C-for-O substitution in the TiN(001)/a-HfO₂/TiN(001) stack, 2.3 Å from the electrode's outer plane at interface 1, at a site bonded to 2 Hf + 1 Ti, 8.6×10¹³ per cm² by r²SCAN (remark: one site in one model; includes another atom's leaving its site; includes a wider rearrangement of the stack; not checked against measurements) → formation energy at the electrode's Fermi level (against graphite and O2 molecules) 4.68 eV
HfO2 [Pca21], Ti on Hf's site next to Zr on Hf's site, charge -1, spin 1/2, about C1 symmetry by DD-PBE0 on HSE06 geometries (remark: the electron may be partly the host's own) → net spin on all the Hf atoms 0.01 electrons, net spin on all the O atoms 0.08 electrons, net spin on all the Ti atoms 0.91 electrons, net spin on all the Zr atoms 0.01 electrons
holmium-doped tetragonal ZrO₂ (space group P42/nmc) with Ho on 18.8% of its cation sites and compensating vacancies on 4.69% of its O sites, stress-free, one quasi-random Zr26Ho6O61 cell by r²SCAN+rVV10 (remark: this method missed its lab check; nearer to cubic than to tetragonal) → mean static permittivity (at fixed strain) 32.7, lowest principal static permittivity (at fixed strain) 30.4, middle principal static permittivity (at fixed strain) 33.4, highest principal static permittivity (at fixed strain) 34.4
otherwise clean (110)-oriented InSb surface, reaction CH3* + H* → CH4(g) (recombinative desorption) at two bonded surface atoms (In-CH3 and Sb-H), 1.80 nm² cell by RPBE//r²SCAN+rVV10 (remark: r2SCAN+rVV10 missed its lab check on barriers) → activation barrier 1.27 eV, reverse barrier (from the adsorbed products) 2.26 eV
Pt₂Al₃ [#164], free-standing 0.49 nm diameter [2-1-10] nanowire, 5 atoms per repeat, as Al3Pt2, 300 K, current along the wire by r²SCAN (remark: not checked against measurements; partly reconstructed from the ideal cut) → ballistic conductance (Fermi level shifted by -0.2 eV) 3.00 G₀, ballistic conductance (Fermi level shifted by -0.1 eV) 3.00 G₀, ballistic conductance (Fermi level shifted by +0.1 eV) 3.00 G₀, ballistic conductance (Fermi level shifted by +0.2 eV) 2.97 G₀
normal-density amorphous SiO₂ generated by bond switching, reaction Si-O + H2 → Si-H + H-O of one molecule with one Si-O bond, at one 1.6 Å bond picked as typical, with the attacked Si bonded to 4 O, and the leaving O to 2 Si at an angle of 147° to the bond by PBE0-D3(BJ) on r²SCAN+rVV10 geometries (remark: the same calculation in r2SCAN+rVV10 missed its lab check on reaction energies; the glass is a bond-switching model) → reaction energy (from the free gas and the empty glass, negative if favourable) 1.39 eV
(NH₂ + H)/GaN(101̄0) at full coverage (one NH₂ atop each surface Ga, one H atop each surface N), band of the Ga-N stretch of NH2 bonded to Ga (4 modes per cell) at the reacting site before the step N-H* + HfCl4 → N-HfCl3* + HCl, 1.0 nm² cell by r²SCAN+rVV10 → harmonic wavenumber of the band's lowest mode 587 cm-1, harmonic wavenumber of the band's highest mode 605 cm-1
the gas-phase reaction HfCp2Cl2 + cyclo[NHSiH2NHSiH2] → Hf(NHSiH2NHSiH2(cyclo[CHCHCHCHCH]))CpCl2, second reactant: a molecular model of a silazane ring of two Si; surface modeled: silicon nitride by ωB97X-D3(BJ) (remark: another of the model's groups binds in the highest saddle, which may lie too low; a structure keeps a stray imaginary mode) → zero-point contribution to the activation enthalpy (from separated reactants, singlet path) 8.4 kJ/mol
first transition state for Ga-O bond cleavage by HF with H₃O⁺ in the Ga₂O₃ cluster model Ga(OH)₂(H₂O)-OGa(OH)₂(H₂O) in water, 3 further explicit waters, etchant at 1 mol/L, its parts already together, a path on which the metal first binds the new group; at this point: Ga-F forms by B3LYP-D4/C-PCM → magnitude of the imaginary frequency 99 cm-1, Ga-F distance (forming bond) 2.541 Å, angle between the forming bond and the bond to the leaving group 79 degrees
Si bulk diffusion in W (bcc) by RPBE (remark: the same calculation in r2SCAN missed its lab check) → energy of the substitutional Si above the most stable state of Si there 0.00 eV, energy of the pair of substitutional Si and a vacancy on W sites above the most stable state of Si there 2.90 eV
a 6-atom Sn cluster on monolayer h-BN, unreacted with the surface by HSE06+D3(BJ)//r²SCAN+rVV10 (remark: the same calculation in r2SCAN+rVV10 missed its lab check) → energy of the heaped or upright form less the flat-lying form -1.23 eV
fluorinated monoclinic ZrO2(-111), with 18.0 F per nm², reaction ZrI2* + 2 F* → Zr vacancy + ZrF2I2(g) at a top Zr atom (originally bonded to 6 F; already out on the surface, 6.4 Å from its lattice site), in a rebuilt form of the surface, 1.33 nm² cell by RPBE//r²SCAN+rVV10 (remark: not checked against measurements; a state may be metastable; the surface has many rebuilt forms, and lower ones may exist; the surface is metastable, as it has a lower form) → desorption energy of the etch product 0.63 eV
bare Ge(111), with adatoms and rest atoms (2×2), etch step XeF2(g) → 2 F (each on 1 Ge) + Xe (near the surface, with no covalent bond to it) (XeF2 breaking its Xe-F bond), 1.66 nm² cell by r²SCAN+rVV10 → change in the cell's outward dipole (with the products adsorbed, from the surface before the step) -0.40 e Å
otherwise clean Si0.5Ge0.5(001)-2×1, strained to the lattice of Si (−2.0%), reaction SiCl2* → SiCl* + Cl* (decomposition of an adsorbed fragment; the group's Cl moves to a surface Si atom that is two bonds from its site) bridging the two atoms of one dimer (Si and Si), 2.36 nm² cell by RPBE//r²SCAN+rVV10 (remark: not checked against measurements; one random arrangement of the alloy) → reaction energy 0.01 eV, reaction energy (to the product, at the best site found) -0.13 eV
oxygen vacancy close to the interface between amorphous SiO₂ and (2̄01) β-Ga₂O₃, 5.1 Å into the amorphous SiO2 from interface 1, total charge 0, reaction: Si-Si + a free H atom → Si• + H-Si, or a bridge of H by HISS (remark: one path at one site in one model; not checked against measurements) → forward barrier 0.06 eV, reverse barrier 1.40 eV, reaction energy (final less initial state) -1.33 eV
α-AlF₃(112̄0), reaction Al* + 3 F* + 2 CO(g) → Al vacancy + AlF3(CO)2(g) at a top Al atom (originally bonded to 5 F), 1.39 nm² cell by RPBE//r²SCAN+rVV10 (remark: not checked against measurements) → overall reaction energy per atom removed 1.52 eV
a-HfO₂/1L-WS₂ heterostructure, Hf atom (bonded to 6 O at 1.93 to 2.41 Å; 2.5 Å from the defect's centre; 6.1 Å into the amorphous HfO2 from the interface) at an O vacancy (charge +2; 4.2 Å into the amorphous HfO2 from the interface) in a stack by HSE06 ΔSCF on HSE06+D3(BJ) geometries (remark: atoms' shifts narrowly missed their lab check; one small model of the interface; the frozen core made Hf's shifts 21% too large in test molecules) → core-level Hf 4f binding-energy shift (relative to the same atom without the defect) 0.78 eV
SiMe3Cl adsorbed on hydroxylated monoclinic ZrO2(001), with 7.5 bridging OH per nm², coverage 0.93 per nm², intact by r²SCAN+rVV10 (remark: at best metastable, as a reacted form is lower in r2SCAN+rVV10) → deformation energy of the surface 0.07 eV, deformation energy of the adsorbate 0.03 eV, interaction energy of the deformed adsorbate and surface -0.75 eV, nonlocal dispersion term of the adsorption energy -0.35 eV
GaAlAs₂:Cd (P-4m2, [Cd] = 6.8×10²⁰ cm⁻³, 6.25% of Ga sites), ordered alloy, periodic array of neutral dopants, at the undoped r2SCAN lattice, no spin-orbit coupling by r²SCAN (remark: not checked against measurements) → number of free holes per dopant 1
4H-SiC (space group P6₃mc) with 0.781% of the C atoms replaced by Bi (3.8×10²⁰ cm⁻³), periodic array of neutral dopants, site beside 4 Si (hexagonal), at the undoped r2SCAN lattice, site symmetry 3m, no spin-orbit coupling by r²SCAN (remark: not checked against measurements; another form is close in energy, and other methods may prefer it; its carriers are neither clearly free nor bound; the conduction band edge is ill-defined) → shift on doping of the lowest level into which the conduction band edge splits (majority spin) -0.373 eV, spectral weight of the lowest level into which the conduction band edge splits (majority spin) 16 %, shift on doping of the second-lowest level into which the conduction band edge splits (majority spin) -0.036 eV, spectral weight of the second-lowest level into which the conduction band edge splits (majority spin) 13 %, shift on doping of the third-lowest level into which the conduction band edge splits (majority spin) 0.008 eV, spectral weight of the third-lowest level into which the conduction band edge splits (majority spin) 65 %
the reaction SiH4* → SiH3* + H* on Co/Si-terminated CoSi(100) precovered with 13.7 Si per nm², 1.17 nm² cell by optB88-vdW//rev-vdW-DF2 (remark: not checked against measurements) → reaction energy (each species adsorbed separately) -1.02 eV
reaction SiH4* → SiH3* + H* on Si-terminated MnP-type RhSi(011) (axes b < a < c) precovered with 4.4 CH2CHCH2 per nm², 1.58 nm² cell by optB88-vdW//rev-vdW-DF2 (remark: the same calculation in rev-vdW-DF2 missed its lab check on clean surfaces' barriers; the saddle has no imaginary mode on a rigid slab; the saddle is mainly another motion than the bond's breaking) → activation barrier from the adsorbed reactant 0.88 eV, reverse activation barrier from the separately adsorbed products 1.50 eV, energy of the transition state relative to the gas-phase reactant 0.56 eV
amorphous Ga2O3, O atom (of those within 4 Å) whose 1s level changes most at an O vacancy (charge 0) by r²SCAN with half a core hole (remark: such values missed their lab check; a learned potential made the glass; some sites include a lasting rearrangement of the glass) → centroid of the O K-edge absorption (over 528 to 548 eV, with 1 eV broadening, calibrated to ZnO's measured peak, mean over 33 sites) 539.19 eV, centroid of the O K-edge absorption (over 528 to 548 eV, with 1 eV broadening, calibrated to ZnO's measured peak, lowest of 33 sites) 538.60 eV, centroid of the O K-edge absorption (over 528 to 548 eV, with 1 eV broadening, calibrated to ZnO's measured peak, highest of 33 sites) 539.60 eV, scatter (1σ) of the centroid of the O K-edge absorption (over 33 sites) 0.30 eV, centroid of the O K-edge absorption (over 528 to 548 eV, with 1 eV broadening, calibrated to ZnO's measured peak, mean over the 28 sites where it's bonded to 3 Ga) 539.21 eV
gas-phase reaction MoCp(CO)2(NO) → Mo(CO)2(NO) + Cp by a collision-limit estimate on CCSD(T)//PBE0-D3(BJ) (remark: not checked against measurements; a large T1 diagnostic; the program warned about an electronic state) → log10 of an upper bound on the high-pressure rate constant in s⁻¹ (200 °C) -36.1, log10 of an upper bound on the high-pressure rate constant in s⁻¹ (300 °C) -26.1, log10 of an upper bound on the high-pressure rate constant in s⁻¹ (400 °C) -19.1
the reaction Rh(MeCp)(chd)* → Rh(cyclo[CH2CHCHCHCHCH])(MeCp)* + H* on Rh(211) precovered with 1.7 (MeCp) per nm², 1.78 nm² cell, chd: 1,3-cyclohexadiene by rev-vdW-DF2 (remark: this method missed its lab check on clean surfaces' barriers; the layer has a lower arrangement that the search missed; the barrier may be too high, as the path starts above the reactants' lowest state; the saddle has no imaginary mode on a rigid slab; DFT didn't follow the whole path; the clean surface's value is doubtful) → energy of the transition state less that on the clean surface, both relative to the gas 1.50 eV
MoF₆ on Si-terminated tetragonal MoSi₂(112) with 7.3 preadsorbed F atoms per nm², 1.24 nm² cell by rev-vdW-DF2 (remark: this method missed its lab check on clean surfaces; the surface itself rearranges; the layer rearranges into a higher form than its reference, and a lower one may exist; may include a further rebuilding of the surface) → adsorption energy (negative if bound) -0.91 eV
amorphous In-Ga-Zn oxide (In:Ga:Zn = 1:4:1), O atom (bonded to 1 In, 1 Ga and 1 Zn; 2.01 Å from the defect) at interstitial H (charge -1; as a hydroxyl; nearest metals Ga at 2.5 Å, In at 2.7 Å, In at 2.8 Å, In at 3.2 Å and Ga at 3.2 Å) by r²SCAN (remark: such values missed their lab check; a learned potential made the glass; metals trap two of the electrons, and in HSE06 such forms are almost never as stable as charge +1) → quadrupole coupling C_Q of ¹⁷O 4.54 MHz, field-gradient asymmetry η 0.56
O-doped AlP (F-43m, 6.25% of P sites substituted, 1.5×10²¹ cm⁻³), periodic array of neutral dopants, at the undoped r2SCAN lattice, site symmetry 3m, no spin-orbit coupling by LAK on r²SCAN geometries (remark: not checked against measurements) → magnetic moment per dopant 1 μB, magnetic moment on O 0.07 μB, magnetic moment on O's neighbors 0.19 μB
polar orthorhombic (Pca21) HfO2 with Sr on 6.25% of the cation sites and W on 6.25% of the cation sites, stress-free, one quasi-random Hf28Sr2W2O64 cell, uniform polarization reversal with oxygen crossing the cation planes, through Pbcm by LDA (remark: not checked against measurements) → switching barrier 141.4 meV per formula unit, energy of the reversed state relative to the start, with the dopants left in place 0.6 meV per formula unit, spontaneous polarization (half the charge switched along c) 67.9 μC/cm²
Ca/Ti co-substituted AlN in the layered hexagonal phase, kept flat, with cation-site fractions of 16.7% and 16.7%, respectively, clamped to the wurtzite phase's (0001) plane at -1% biaxial strain, one quasi-random Al32Ca8Ti8N48 cell by r²SCAN (remark: not checked against measurements) → energy relative to the wurtzite film 412.0 meV per formula unit
clean anatase-TiO₂(101) slab, surface Ti atom (bonded to 5 O, and to Cl of the adsorbate; 0.7 Å below the adsorbate-free surface's top heavy atom) beside intact adsorbed AlMe2Cl, coverage 0.86 per nm² by r²SCAN on r²SCAN+rVV10 geometries → Bader charge of Ti (ground state) 2.29 e
TiAl (titanium aluminide) [#123], He trapped at a vacancy of Ti, He next to 4 Ti and 8 Al, including the vacancy's formation, He taken from He gas, removed Ti referred to the pure element by RPBE on rescaled r²SCAN geometries (remark: not checked against measurements; run without spin, though r2SCAN would give the crystal moments) → solution energy (without zero-point energy) 2.97 eV, solution energy (with zero-point energy from r2SCAN) 3.03 eV